* AlGeTe (R-3m), scheme: MBD-FI, parts: layers: HSE06 without dispersion (on r²SCAN+rVV10's structures) exfoliation energy in HSE06 without a dispersion term -0.6 meV/Å²
* NbPdTe2 (P21/c), scheme: MBD-FI, parts: layers: HSE06 without dispersion (on r²SCAN+rVV10's structures) exfoliation energy in HSE06 without a dispersion term 1.9 meV/Å²
* Ge3Sb2O9 (P63/m), scheme: MBD-FI, parts: layers: HSE06 without dispersion (on r²SCAN+rVV10's structures) exfoliation energy in HSE06 without a dispersion term 15.1 meV/Å²
* ZrTaS4 (P2/m), scheme: MBD-FI, parts: layers: the tool for HSE06 with many-body dispersion exfoliation energy in HSE06 without a dispersion term -2.5 meV/Å²
* sudovikovite (platinum(IV) selenide), scheme: MBD-FI, parts: layers: the tool for HSE06 with many-body dispersion exfoliation energy in HSE06 without a dispersion term -10.9 meV/Å²
* β-hafnium chloronitride, scheme: MBD-FI, parts: layers: HSE06 without dispersion (on r²SCAN+D4's structures) exfoliation energy in HSE06 without a dispersion term -1.8 meV/Å²
* Sb(TeO3)Cl (Pnma), scheme: MBD-FI, parts: layers: HSE06 without dispersion (on r²SCAN+D4's structures) exfoliation energy in HSE06 without a dispersion term 11.5 meV/Å²
* γ-indium(II) selenide (R3m), scheme: MBD-FI, parts: layers: HSE06 without dispersion (on r²SCAN+rVV10's structures) exfoliation energy in HSE06 without a dispersion term -1.2 meV/Å²
* ZnMoTeO6 (P21212), scheme: MBD-FI, parts: layers: HSE06 without dispersion (on r²SCAN+D4's structures) exfoliation energy in HSE06 without a dispersion term 2.5 meV/Å²
* HfBi (P4/nmm), scheme: MBD-FI, parts: layers: HSE06 without dispersion (on r²SCAN+rVV10's structures) exfoliation energy in HSE06 without a dispersion term 7.1 meV/Å²
* GeAs2Te4 (R-3m), scheme: MBD-FI, parts: layers: HSE06 without dispersion (on r²SCAN+rVV10's structures) exfoliation energy in HSE06 without a dispersion term -0.2 meV/Å²
* Mg7Sb10O18Br8 (P-1), scheme: MBD-FI, parts: layers: HSE06 without dispersion (on r²SCAN+U+rVV10's structures) exfoliation energy in HSE06 without a dispersion term 1.3 meV/Å²